Calculated properties

| formula | space group | theory | longitudinal speed of sound in a polycrystal [km/s] | transverse speed of sound in a polycrystal [km/s] | elastic Debye temperature [K] |
|---|---|---|---|---|---|
| Ag₄Cl₂IBr | I4̄, tetragonal | GGA-PBEsol | 2.834 | 0.853 | 95.07 |